First-principles data

With GGA-PBEsol, we obtain for ordered Mg0.2Zn0.8Se in R-3m, No. 166 a formation energy of -0.57 eV/atom.

With HSE, we obtain for Mn3Te4 in R-3m, No. 166 (remark: doubtful: it includes the strain energy of another functional's geometry) a formation energy of -0.49 eV/atom.

With r²SCAN, we obtain for Ga2AlB2Sb5 in R3m, No. 160 a formation energy of 0.14 eV/atom.

Calculations on YZr2Al in P4/mmm, No. 123 with SevenNet-l3i5 (machine-learned potential) yield a formation energy of -0.20 eV/atom.